Cd3Se2Te(0 1 0) surface (#9), 3.8 Å thin film | PBEsol | electron affinity: 3.79 eV